## Al4Si2SeS in I-4
DFT (r2SCAN) results
orientationally averaged effective hole mass (harmonic average): 0.590 m0
Hill-averaged shear modulus GH: 37.56 GPa
Hill Young's modulus EH: 95.34 GPa
energy of mixing ΔE_mix (reference states: Al2SiS and Al2SiSe, both in space group I-42d): 3.355 meV per atom
VRH Poisson's ratio: 0.269
longitudinal wave velocity of the polycrystalline aggregate: 6.838 km/s

## PbVAsO6 in P312, trigonal
r2SCAN+rVV10 results
orientationally averaged effective hole mass (harmonic average): 0.595 m0

## Ca3MgMo4O16 in C2, monoclinic
DFT-PBEsol results
remark: doubtful
orientationally averaged effective hole mass (harmonic average): 3.003 m0

## MgZn3Ag2F10 in Cm, monoclinic
DFT (r2SCAN) results
remark: doubtful
orientationally averaged effective hole mass (harmonic average): 4.193 m0

## InNO2 in P3121, trigonal
DFT-PBEsol results
orientationally averaged effective hole mass (harmonic average): 0.649 m0
Hill-averaged shear modulus GH: 8.55 GPa
Hill Young's modulus EH: 22.83 GPa
elastic tensor component C11: 32.74 GPa
elastic tensor component C12: 20.87 GPa
elastic tensor component C13: 14.65 GPa

## FeC6Sn2N6 in P-3, trigonal
revTPSS results
orientationally averaged effective hole mass (harmonic average): 2.862 m0

## ScInTe3 in Cmc21, sheet, 2 layers
r2SCAN+rVV10 results
orientationally averaged effective hole mass (harmonic average): 0.238 m0

## PbZrO3 in R-3, rhombohedral
r2SCAN+rVV10 results
orientationally averaged effective hole mass (harmonic average): 0.820 m0

## Ga2TeS in C2/m
PBEsol+D3(BJ) results
orientationally averaged effective hole mass (harmonic average): 0.306 m0

## Al2S2Se in C2/m, monoclinic, sheet, 2L
r2SCAN+D3(BJ) results
orientationally averaged effective hole mass (harmonic average): 0.424 m0

## CsLiCdTe2 in I-4m2
r2SCAN+SOC results
orientationally averaged effective hole mass (harmonic average): 0.455 m0

## Mg2Cd2SeTe3 in Amm2
GLLB-SC results
orientationally averaged effective hole mass (harmonic average): 0.392 m0

## CaIn2S4 in I422, tetragonal
DFT (r2SCAN) results
orientationally averaged effective hole mass (harmonic average): 0.795 m0

## KCa2BiO5 in Immm
DFT-PBEsol results
remark: doubtful
orientationally averaged effective hole mass (harmonic average): 2.158 m0

## Hf2ZrSn2S10 in Cm, monoclinic, sheet, 1L nanosheet
r2SCAN+rVV10 results
orientationally averaged effective hole mass (harmonic average): 0.393 m0

## Ba4Ca5Se3Te6 in C2, monoclinic
rev-vdW-DF2 results
orientationally averaged effective hole mass (harmonic average): 0.324 m0

## Tl2PtCl4Br2 in I4/mmm, tetragonal
HLE16 results
orientationally averaged effective hole mass (harmonic average): 1.884 m0

## Rb2KAt3 in P-3m1, trigonal
DFT-PBEsol results
orientationally averaged effective hole mass (harmonic average): 0.836 m0
Hill-averaged shear modulus GH: 4.81 GPa
Hill Young's modulus EH: 12.50 GPa
elastic tensor component C11: 16.54 GPa
elastic tensor component C12: 5.70 GPa

## CsKCd2P2 in C2/m, monoclinic
AM05 results
orientationally averaged effective hole mass (harmonic average): 0.087 m0

## CdSn2O2Br2 in C2/m, monoclinic
r2SCAN-L results
orientationally averaged effective hole mass (harmonic average): 1.137 m0

## SiP in R3m, rhombohedral, sheet, 2L
rVV10 results
remark: doubtful: two programs disagree under rVV10
orientationally averaged effective hole mass (harmonic average): 4.411 m0

## HBiSe2O6 in Cmc21, orthorhombic
HSE12 results
remark: doubtful
orientationally averaged effective hole mass (harmonic average): 3.836 m0

## VSn2O6 in C2/m, monoclinic
DFT (r2SCAN) results
orientationally averaged effective hole mass (harmonic average): 2.232 m0
Hill-averaged shear modulus GH: 63.15 GPa
Hill Young's modulus EH: 166.2 GPa
maximum spin magnetic moment on a single atom: 0.881 μB
energy of mixing ΔE_mix (reference states: SnO2 and VO2, both in space group C2/m): 37.21 meV per atom
VRH Poisson's ratio: 0.316

## B2Al3N5 in Imm2, orthorhombic
MS2 results
remark: doubtful
orientationally averaged effective hole mass (harmonic average): 0.806 m0